Calculations on the Sc-Rh-In compound Sc₅RhIn₄ (space group P4/mmm, no. 123) with r²SCAN yield a magnetic polarization J of 0.026 T and a P(EF) of 10 %.
With r²SCAN, we obtain for CuMg₃Sn₂S₈ (copper magnesium tin sulfide) (space group Imm2, no. 44) a magnetic polarization J of 0.040 T and a P(EF) of -82 %.
With r2SCAN+U, we obtain for NaBaPuCl₆ (sodium barium plutonium chloride) (space group P3̄1c, no. 163) a magnetic polarization J of 0.20 T.
With r2SCAN+U, we obtain for RbFeInF6 (space group C2) a magnetic polarization J of 0.29 T.